Simulation summary

lithium uranium vanadium oxide Li$_2$U$_3$V$_2$O$_{15}$ in I4$_1$/amd, tetragonal; DFT (r2SCAN); E$_f$: -2.94 eV per atom